Calculated properties

AgRhS₂ (silver rhodium sulfide) [R3̄m, no. 166] by optB88-vdW -> average electron effective mass 0.27 mₑ
KZn₄P₂As [P4/mmm, no. 123] by r2SCAN -> average electron effective mass 0.23 mₑ